DFT results

With optB88-vdW//rev-vdW-DF2, we obtain for the reaction Al(CH3CH(CH2)CH3)2(CH2CHCH2)* → Al(CH3CH(CH2)CH3)2* + CH2CHCH2* on Al/Co-terminated CoAl(110) (remark: the same calculation in rev-vdW-DF2 missed its lab check; no saddle, as the path falls straight to the products) a barrier along the proposed path, relative to the gas-phase reactant of -2.97 eV.

Calculations on alpha2-Au3Zn (r2SCAN-relaxed structure, c < b < a) with r2SCAN + SOC yield a product of bulk resistivity and electron mean free path for current along a, with constant mean free path of 24.3 ×10⁻¹⁶ Ω m², a ρ₀λ product along b (constant mean free path approximation) of 18.3 ×10⁻¹⁶ Ω m², a ρ₀λ product along c (constant mean free path approximation) of 19.4 ×10⁻¹⁶ Ω m² and a ρλ product (constant mean free path, from the direction-averaged conductivity) of 20.4 ×10⁻¹⁶ Ω m².